First-principles data

DFT (PBE) gives Ba₂CaPbH₂ in Cmcm a net spin moment of 0.00 μ_B/atom.
r2SCAN meta-GGA gives RaZn₂P₂ in Pnma a mass density of 6.31 g/cc, an energy relative to the most stable decomposition products of 7 meV per atom and an E_coh of 3.00 eV atom⁻¹.
G₀W₀@r²SCAN gives cesium strontium bromide in P4/mbm (start: r²SCAN) a lowest direct QP gap from one-shot GW starting from r2SCAN of 7.30 eV and an offset of the smallest direct gap above the band gap in G0W0 starting from r2SCAN of 0.00 eV.
r2SCAN meta-GGA predicts that Rb₂SF₆ in R3m has a V/N of 17.3 Å³ per atom.
r²SCAN+rVV10 predicts that α-tin monoselenide in Pnma has an exfoliation energy (E_exf) of 32.1 meV/Å^2.
PBE0 gives Li₂BeOF₂ in Cmc2₁ a ΔEf of -2.90 eV atom⁻¹.
r²SCAN+U gives Ba3Fe4CrO12 in R3 a net spin moment of 0.00 μ_B/atom.
In experiments on Mg3Bi2 (P-3m1), the density is 5.945 g/cm³ (298 K). DFT (PBE) gives α-Mg3Bi2 in P-3m1 a mass density of 5.69 g/cc, an energy relative to the most stable decomposition products of -43 meV per atom, an E_coh of 2.14 eV atom⁻¹ and an electronic density of states at the Fermi level N(EF) of 0.06 per eV per atom.
r²SCAN+U+rVV10 gives Mn₇Cl₁₂ in R3̄m a V/N of 22.7 Å³ per atom.
r2SCAN meta-GGA predicts that K₂Cu₉S₈ in Pmm2 (without spin polarization) has a mass density of 4.45 g/cc, an E_coh of 3.64 eV atom⁻¹ and an electronic density of states at the Fermi level N(EF) of 0.647 per eV per atom.
r²SCAN+rVV10 gives Ca2PbCl6 in P-62m a theoretical direct band gap of 4.86 eV.
r²SCAN+rVV10 predicts that HgB2O3F2 in P31m has a net spin moment of 0.00 μ_B/atom.